Simulation summary

clean Mo(110) compared with amorphous SiO2 with an OH density of 4.1 nm⁻², initial uptake of bis(cyclopentadienyl)dimethylhafnium with no inhibitor, 10 Pa precursor partial pressure
functional: transition-state theory on optB88-vdW//r2SCAN+rVV10 (no better than guessing on published processes)
remark: r2SCAN+rVV10 missed its lab check on sticking probabilities; first steps on ideal surfaces, not a film's selectivity; one patch of a glass that a learned potential made; the slab has a lower form; this approach missed its lab check on selectivity; uptake on Mo(110) may be too high
log10[uptake rate on Mo(110) / uptake rate on SiO2] at 150 °C: 0.0
log10[uptake rate on Mo(110) / uptake rate on SiO2] at 250 °C: 0.0
log10[uptake rate on Mo(110) / uptake rate on SiO2] at 350 °C: 0.0